Simulation summary

Formula	System	Method	Remark	Result
oxygen interstitial (O_i) in amorphous In-Ga oxide with In:Ga = 1:5	Fermi level at the conduction band minimum, against ½O2	DD-PBE0	a learned potential made the glass; not checked against measurements, and a related check on crystals missed	root-mean-square deviation of the formation energy from its site average, charge 0 0.14 eV; root-mean-square deviation of the formation energy from its site average, charge -2 0.44 eV
interstitial H in amorphous In-Ga-Zn oxide (In:Ga:Zn = 2:1:2)	Fermi level at the conduction band minimum, against ½H2	HSE06 (relaxed in HSE06)	a learned potential made the glass; not checked against measurements; some of its traps are shallow in r2SCAN, and may ionise in a larger cell	root-mean-square deviation of the formation energy from its site average, charge -1 0.38 eV
V_O in a-Ga-Zn-O (Ga:Zn = 1:2)	Fermi level at the conduction band minimum, against ½O2	DD-PBE0	a learned potential made the glass; not checked against measurements	root-mean-square deviation of the formation energy from its site average, charge +2 0.55 eV; root-mean-square deviation of the formation energy from its site average, charge 0 0.33 eV
Cl on O's site in amorphous InGaZnO4 (cooled at 3 K/ps)	Fermi level at the conduction band minimum, against ½Cl2 and ½O2	DD-PBE0	a learned potential made the glass; not checked against measurements; some of its traps are shallow in r2SCAN, and may ionise in a larger cell	root-mean-square deviation of the formation energy from its site average, charge -1 0.65 eV
O at an interstitial site in amorphous In-Ga-Zn oxide (In:Ga:Zn = 1:4:1 at. ratio)	Fermi level at the conduction band minimum, against ½O2	HISS	a learned potential made the glass; not checked against measurements, and a related check on crystals missed	root-mean-square deviation of the formation energy from its site average, charge 0 0.37 eV; root-mean-square deviation of the formation energy from its site average, charge -2 0.46 eV
a-InGaZnO (In:Ga:Zn = 5:1:6) with one O atom replaced by F	Fermi level at the conduction band minimum, against ½F2 and ½O2	HSE06 (relaxed in HSE06)	a learned potential made the glass; not checked against measurements; some sites trap no further electrons	root-mean-square deviation of the formation energy from its site average, charge +1 0.28 eV
O vacancy that has trapped two H in amorphous In2O3	Fermi level at the conduction band minimum, against ½O2 and ½H2	r2SCAN	a learned potential made the glass; not checked against measurements	root-mean-square deviation of the formation energy from its site average, charge +2 0.31 eV; root-mean-square deviation of the formation energy from its site average, charge 0 0.48 eV
oxygen interstitial (O_i) in amorphous Ga-Zn oxide with Ga:Zn = 1:5	Fermi level at the conduction band minimum, against ½O2	r2SCAN	a learned potential made the glass; not checked against measurements, and a related check on crystals missed	root-mean-square deviation of the formation energy from its site average, charge 0 0.13 eV; root-mean-square deviation of the formation energy from its site average, charge -2 0.19 eV
one H atom captured in an O vacancy in a-InGaZnO_x (In:Ga:Zn = 1:1:2)	Fermi level at the conduction band minimum, against ½O2 and ½H2	HISS	a learned potential made the glass; not checked against measurements; some of its traps are shallow in r2SCAN, and may ionise in a larger cell	root-mean-square deviation of the formation energy from its site average, charge -1 0.59 eV
substitutional F on the O site in amorphous In-Zn-O (In:Zn = 5:1)	Fermi level at the conduction band minimum, against ½F2 and ½O2	HSE06	a learned potential made the glass; not checked against measurements; some sites trap no further electrons; some of its traps are shallow in r2SCAN, and may ionise in a larger cell	root-mean-square deviation of the formation energy from its site average, charge -1 0.63 eV
a-InGaZnO (In:Ga:Zn = 3:1:2) with one O atom replaced by F	Fermi level at the conduction band minimum, against ½F2 and ½O2	HSE06 (relaxed in HSE06)	a learned potential made the glass; not checked against measurements; some sites trap no further electrons	root-mean-square deviation of the formation energy from its site average, charge +1 0.37 eV
substitutional F on the O site in amorphous In-Zn-O (In:Zn = 1:1)	Fermi level at the conduction band minimum, against ½F2 and ½O2	HSE06	a learned potential made the glass; not checked against measurements; the sites that gave a value needn't be typical; some sites trap no further electrons; some of its traps are shallow in r2SCAN, and may ionise in a larger cell	root-mean-square deviation of the formation energy from its site average, charge -1 1.16 eV